{"formula": "GaAl4Sb5", "sg": "Cm", "xc": "r2SCAN", "lattice constant a [Å]": 7.551, "lattice constant b [Å]": 21.81, "lattice constant c [Å]": 4.372}
{"formula": "Ga2InAsSb2", "sg": "P3m1", "case": "(11-20) surface, 6.5 Å film", "xc": "PBEsol", "electron affinity [eV]": 4.63}